DFT results

Crystal; Space group; Case; Theory; Remark; Result
Sn₂TiZr₂Se₁₀; P3m1; neutral Sn on the Zr site (site 1 of 2), 45-atom cell, from the pure elements; HSE06+D3(BJ); doubtful: it includes the strain energy of another functional's geometry; formation energy 3.83 eV
RhCr₅; P4/mmm; (110) surface plane, 8.0 Å film; PBEsol+DMFT; -; "maximum long-time d-shell magnetic moment in the paramagnetic phase 2.169 μ_B; max. d-shell μ_inst 2.936 μ_B; QP mass enhancement 2.250"
theta-TaN; P-6m2; -; TM; -; near-Fermi-level density of states (DOS, window half-width ≈ 0.4 eV) 0.049 states/eV per atom
beta-SrHN; -; (010) surface plane, 7.8 Å film; PBEsol; -; VBM depth below vacuum 3.10 eV
SnAu₂In₂; P3̄m1; (101̄0) surface plane, 11.9 Å film; HSE06; -; computed energy band gap 0.00 eV
SnSi5Ge6; P2; -; r2SCAN; -; "computed largest eigenvalue gap in the neighborhood of the Fermi level 0.641 eV; computed HOMO-LUMO energy gap ΔEHL 0.641 eV"
Zn₅Pd₆Hf; Cmmm; (010) surface plane, 18.1 Å film; r2SCAN; -; near-Fermi-level density of states (DOS, window half-width ≈ 0.2 eV) 0.442 states/eV per atom
Al₇CaSr₂; P4̄m2; -; r2SCAN; -; near-Fermi-level density of states (DOS, window half-width ≈ 0.4 eV) 0.364 states/eV per atom
Sr2LaRh; R3m; (11-20) surface, 4.1 Å film; PBEsol; doubtful: the cells may differ in a second way, such as a distortion that only some of them made, so their differences needn't come from the stated change; near-Fermi-level density of states (DOS, window half-width ≈ 0.2 eV) 1.336 states/eV per atom
In₃Sc₂Y₃N₈; Cm; Mg-for-Sc substitution (site 2 of 2), 1 in 4; PBEsol; -; "computed largest eigenvalue gap in the neighborhood of the Fermi level 1.283 eV; computed HOMO-LUMO energy gap ΔEHL 0.000 eV"
BaCdO2; Pnma; (001) surface, 6.0 Å film; HSE06; -; computed Eg^dir 3.063 eV
SnAu₂Ba₂As; P6̄m2; Zn-for-As substitution, 1 in 4; r2SCAN+SOC; -; near-Fermi-level density of states (DOS, window half-width ≈ 0.4 eV) 0.475 states/eV per atom